First-principles data

- the gas-phase abstraction Ir(acac)3 + CH3 → Ir(CH3C(O)CHC(CH2)O)(acac)2 + CH4, acac: acetylacetonate: ωB97M-V//ωB97X-D3(BJ) Eckart tunnelling factor κ at 100 °C for the highest TS 8.4, Eckart tunnelling factor κ at 200 °C for the highest TS 3.5, Eckart tunnelling factor κ at 300 °C for the highest TS 2.3, Eckart tunnelling factor κ at 400 °C for the highest TS 1.8